First-principles data

Within r²SCAN+rVV10, Bi<sub>2</sub>Sb (I4/mmm) is found to have a volume of 33.7 Å³/atom. Within r²SCAN+rVV10, MgSi(BO<sub>3</sub>)F<sub>3</sub> (R3) is found to have a volume of 8.8 Å³/atom. Within r²SCANh, LaSbS<sub>3</sub> (P2<sub>1</sub>/c) is found to have an electronic permittivity of 7.60, a lowest optical vibration at Γ of 51 cm⁻¹ and a highest vibration at Γ, with the longitudinal shift of 371 cm⁻¹. In<sub>4</sub>Ga<sub>3</sub>Al (I4/mmm) was studied in r²SCAN+rVV10, where its computed band gap equals 0.00 eV.